Calculated properties

When beryllium substituting for gallium in monoclinic Ga₂O₃ (tetrahedral Ga site, charge +1) is calculated with HSE06 (partly with r2SCAN force constants) + T-matrix (remark: not checked against measurements; the defect's scattering is probably a little low; a charged defect's resonance can depend on the cell's size), the lowest phonon scattering resonance frequency (sharp or broad) from phase-shift analysis is 3.0 THz. When CH₃ on Ru(0001) with 2.9 preadsorbed PF₃ per nm² (1.02 nm² cell) is calculated with r2SCAN+rVV10//rev-vdW-DF2 (remark: the same calculation in rev-vdW-DF2 missed its lab check on clean surfaces), the adsorption energy (negative values indicate binding) is -2.46 eV and the adsorption energy penalty vs. the clean surface (positive = weaker binding) is 0.00 eV. We ran HSE06 on r2SCAN+rVV10 geometries on an isolated slab with 5 metal-atom layers built from bulk ferroelectric Pca21 ZrO₂ in the (101) orientation (polar axis c, bare) (remark: not checked against measurements; includes the effect of the field from its faces' net charge; it may have no barrier to the lower form; only metastable) and found that its surface excess energy per unit area relative to the parent crystal, averaged over both sides is 1.678 J m-2 and its E_rel (reference: bulk monoclinic P21/c) is 839.3 meV per cation. We ran PBEsol on r2SCAN geometries on beryllium substituting for zirconium in ZrN [Fm-3m] (remark: not checked against measurements) and found that its Be impurity formation energy, referenced to bulk Be and bulk Zr is 3.27 eV. We ran DFT-r2SCAN on the fluorine–yttrium complex (F_O–Y_Hf) in ordered Hf₀.₅Zr₀.₅O₂ [Pc] (an ordered alloy, in its lowest form at each charge) (remark: not checked against measurements) and found that its relaxation volume in charge state -2 with the Fermi level at the valence band maximum is 11.7 Å³, its Ω_rel for q = -2 with EF at the conduction-band minimum is 7.6 Å³, its biaxial strain coefficient of the formation energy ((001) plane, tensile strain positive) in charge state -2, Fermi energy at the valence-band maximum is -110 meV/% and its formation energy strain slope, uniaxial tension ∥ [100], q = -2, EF − E_VBM = 0 is 16 meV/%. When the reaction N-H* + Ir(acac)3 → N-Ir(acac)2* + Hacac (first ligand exchange) on β-Si3N4(0001) with 6.0 NH2 and 6.0 NH per nm² (1.50 nm² cell) is calculated with RPBE//r2SCAN+rVV10 (remark: r2SCAN+rVV10 missed its lab check on barriers), the activation barrier, largest rise from a minimum to a saddle is 2.72 eV and the reverse activation barrier, largest minimum-to-saddle rise is 0.71 eV. We ran DFT-r2SCAN on F diffusion along the Σ5 (001) twist grain boundary in bcc Mo (remark: this method missed its lab check) and found that its energy of substitutional F above the most favourable F configuration there is 0.44 eV and its energy of interstitial F above the most favourable F configuration there is 0.00 eV. We ran DFT (LDA) on polar orthorhombic HfO₂ (space group Pca2_1) with 9.38% of the cations replaced by Y and 9.38% by V (stress-free, one quasi-random Hf26Y3V3O64 cell, single domain, axis 1 the long one and 3 along the polarization as counted from fluorite) (remark: not checked against measurements) and found that its elastic stiffness C11 is 316 GPa, its elastic stiffness C22 is 362 GPa, its elastic stiffness C33 is 366 GPa, its elastic stiffness C23 is 133 GPa, its elastic stiffness C13 is 103 GPa and its elastic stiffness C12 is 119 GPa. We ran DFT-r2SCAN on H_i in a-In-Sn-O (In:Sn = 9:1) (mean over O sites bonded to 1 In + 2 Sn) (remark: a learned potential made the glass; not checked against measurements) and found that its energy relative to the mean O site, charge state +1 is 0.17 eV. We ran r2SCAN on HSE06 geometries on Ca on Hf's site next to Ta on Hf's site in monoclinic HfO2 [P21/c] (charge 0, spin 1/2, about C1 symmetry, nucleus: Hf with 7 O at 2.02 to 2.36 Å, 2.04 Å from the atom with the most spin) (remark: this charge is never the stable one) and found that its net spin within the atom's Voronoi cell is -0.014 electrons. We ran DFT-r2SCAN on a Ga atom (neighbours O at 1.80, 1.90 and 1.98 Å; nearest metal In at 2.99 Å; 1.69 Å from the defect) with the most spin in its sphere at an O vacancy with one H 3.4 Å away (charge 0; as H on metal; the missing O was bonded to 3 In and 1 Zn; the metals nearest to the vacant site are Ga at 1.7 Å, In at 1.8 Å, In at 2.3 Å, Zn at 2.9 Å and In at 3.6 Å) in a-InGaZnO (In:Ga:Zn = 2:1:1) (remark: not checked against measurements; a learned potential made the glass; this method's Ga and In couplings were 30 to 70% too small in two measured radicals; the isotropic part lacks core polarization; this form is never the stable one in HSE06) and found that its ⁶⁹Ga isotropic hyperfine coupling constant is 2330 MHz, its smallest-magnitude principal value of the ⁶⁹Ga hyperfine tensor is 2262 MHz, its principal ⁶⁹Ga hyperfine coupling constant of intermediate magnitude is 2265 MHz and its largest-magnitude principal component of the gallium-69 hyperfine interaction is 2462 MHz. We ran DFT-HSE06 on Y on Al's site next to Zr on Al's site in α-Al2O3 [R-3c] (charge 0, spin 1/2, about C3 symmetry, nucleus: Y with 6 O at 2.08 to 2.28 Å, part of the defect, 2.86 Å from the atom with the most spin) (remark: hardly checked against measurements for such a metal; the isotropic part lacks core polarization) and found that its ⁸⁹Y isotropic hyperfine coupling constant is -5.96 MHz and its axial component b of the ⁸⁹Y hyperfine tensor (where A∥ = a + 2b) is -0.88 MHz. When the reaction SiHCl3* → SiHCl2* + Cl* on Si-terminated MnP-type RhSi(011) (axes b < a < c) precovered with 7.6 Cl per nm² (1.58 nm² cell) is calculated with rev-vdW-DF2 (remark: the layer rearranges into a higher form than its reference, and a lower one may exist), the Cl-Si bond length in the transition state (breaking bond) is 2.38 Å, the modulus of the imaginary harmonic frequency of the transition structure on a rigid slab is 97 cm^-1, the q_Bader(ads) at the TS is -0.14 e and the ZPE difference between transition state and initial state is -0.03 eV. When the reaction GaCl3(g) → GaCl2* + Cl* (dissociative adsorption; GaCl2 goes to the Al atom and Cl to the N atom) at two bonded surface atoms (bare Al and bare N) on clean AlN(11-20) (1.07 nm² cell) is calculated with rev-vdW-DF2//r2SCAN+rVV10 (remark: r2SCAN+rVV10 missed its lab check on barriers; other bonds change too), the energy barrier in the reverse direction is 0.40 eV. When an O atom (neighbours Zn at 1.95 Å (which has 4 O), In at 2.06 Å (6 O), In at 2.08 Å (5 O)) in amorphous In-Ga-Zn oxide (In:Ga:Zn = 3:1:2) (defect-free, quenched sample 7, 1 eV broadening, energy scale calibrated to ZnO's measured peak) is calculated with r2SCAN with half a core hole (remark: not checked against measurements; a learned potential made the glass), the peak absorption cross section at the oxygen K edge (1st peak out of 4) is 0.83 Mb, the peak absorption cross section at the oxygen K edge (2nd peak out of 4) is 0.89 Mb, the maximum cross-section of the 3rd of 4 peaks in the O K-edge absorption spectrum is 0.88 Mb and the peak absorption cross section σ_peak at the oxygen K edge (4th peak out of 4) is 0.78 Mb. We ran PBEsol ΔSCF on r2SCAN+rVV10 geometries on a surface Zn atom (bonded to 2 O and F, and to 2 F of the adsorbate; 2.5 Å below the adsorbate-free surface's top heavy atom) beside reacted NF3 (split into NO (with O from the slab, with no bond to the surface) and 3 × F (on Zn)) on wurtzite ZnO(10-10) bearing 11.9 F per nm² after fluorination (coverage 0.75 per nm²) (remark: its lab check passed, but had no case like this; the surface is metastable, as it has a lower form; other products may be lower) and found that its XPS chemical shift of Zn 2p3/2 from the substrate component is 0.63 eV. When an In atom (bonded to 6 O; 2.70 Å from the defect) at an O vacancy (charge +2; the missing O was bonded to 3 In; nearest metals In at 2.2 Å, In at 2.4 Å, In at 2.7 Å, Zn at 2.9 Å and In at 3.4 Å) in amorphous In-Zn oxide (In:Zn = 5:1) is calculated with HSE06 on r2SCAN geometries (remark: such values missed their lab check, which had only other elements; a learned potential made the glass), the nuclear quadrupole interaction constant C_Q(¹¹⁵In) is -263 MHz. We ran r2SCAN+rVV10//rev-vdW-DF2 on Al(CH₂CHCH₂)(CH₃)₂(a) → Al(CH₃)₂(a) + CH₂CHCH₂(a) at the Al-terminated Ni₂Al₃(10-11) surface (remark: this method puts whole depositions too far uphill) and found that its reaction energy E_rxn, non-interacting separate adsorbates is -0.33 eV. When an O atom (bonded to 2 Si at 1.64 to 1.66 Å with an angle of 161°; 2.6 Å from the defect's centre; 2.9 Å into the amorphous SiO2 from the interface) at an O vacancy (charge 0; 2.2 Å into the amorphous SiO2 from the interface) in a stack of SiO₂ on Si₀.₅Ge₀.₅(001) pseudomorphic to Si is calculated with PBEsol ΔSCF on HSE06 geometries (remark: atoms' shifts narrowly missed their lab check; one small model of the interface; the alloy is an ordered stand-in), the O 1s XPS peak shift toward higher binding energy from the average position inside the amorphous SiO₂ before the defect is introduced is -0.24 eV, the initial-state O 1s CLS vs. the mean line of the defect-free a-SiO₂ interior is 0.23 eV and the O 1s CLS, screening part (ref. mean line inside defect-free a-SiO₂) is -0.47 eV. We ran r2SCAN+rVV10 on SrO in the rock-salt structure with Mg occupying 4 of the 16 Sr sites in the cell (one quasi-random cell, stress-free, space group P1, pseudocubic axes a ≤ b ≤ c) (remark: not checked against measurements; includes local shifts around the defects) and found that its average a-axis polar displacement of strontium atoms is 0.030 Å, its mean Sr polar displacement along the b axis is 0.070 Å, its mean polar displacement Δ_Sr along c is 0.032 Å and its polarization estimated from nominal ionic charges is 14.0 μC/cm². We ran G0W0@ωB97X-D3(BJ)//ωB97X-D3(BJ) on gaseous Ir(hfac)(C2H4) (name: (ethylene)(hexafluoroacetylacetonato)iridium) (remark: not checked against measurements) and found that its ionisation energy of occupied level 25, counted from the highest, degenerate levels grouped is 20.6 eV, its ionisation energy of occupied level 26, counted from the highest, degenerate levels grouped is 21.3 eV, its ionisation energy of occupied level 27, counted from the highest, degenerate levels grouped is 22.3 eV, its ionisation energy of occupied level 28, counted from the highest, degenerate levels grouped is 24.0 eV, its ionisation energy of occupied level 29, counted from the highest, degenerate levels grouped is 24.6 eV and its ionisation energy of occupied level 30, counted from the highest, degenerate levels grouped is 25.9 eV. When Ga(C₂H₅)₃ + NH₂ → Ga(C₂H₄)(C₂H₅)₂ + NH₃ (abstraction, gas phase) is calculated with PW6B95-D3(BJ)//ωB97X-D3(BJ), the ΔH of reaction at 298 K is -82.3 kJ/mol. We ran RPBE//rev-vdW-DF2 on IrCl(CO)₃* → Ir(CO)₃* + Cl* on Ir(111) precovered with 5.8 CH₃/nm² (1.03 nm² cell) (remark: an adsorbed state may be short-lived; no saddle, as the path falls straight to the products; the reactant is unbound in this method, so this means little) and found that its top of the proposed energy profile, referenced to the adsorbed reactant is 0.16 eV. When an O atom (bonded to 3 In; 3.04 Å from the defect) at an O vacancy holding one H (charge +1; as H on metal; the missing O was bonded to 3 In; nearest metals In at 2.0 Å, In at 2.3 Å, In at 3.4 Å, In at 3.6 Å and In at 3.8 Å) in indium zinc oxide (amorphous, 2 In per 1 Zn) is calculated with DFT-r2SCAN (remark: such values missed their lab check; a learned potential made the glass), the ¹⁷O QCC (C_Q) is 5.47 MHz and the quadrupolar asymmetry is 0.43.